Computed values

HSE06 hybrid DFT gives Cd2Mg2SeTe3 (R3m, rhombohedral) a calculated min. direct gap of 1.924 eV and a hole effective mass (harmonic mean over directions) of 0.341 m_0.
DFT (PBEsol) gives Zr2CN (Pnnm, orthorhombic) a ρ(300 K) of 41 uOhm cm.
HSE06 hybrid DFT predicts that NaBaAgPbSe4 (I-4, tetragonal) has a formation energy of -0.9 eV atom⁻¹.
DFT-LDA predicts that SnGe6Si (I-4, tetragonal) has a lowest q = 0 optical phonon frequency ν_opt (minus sign if imaginary) of 74.39 cm-1.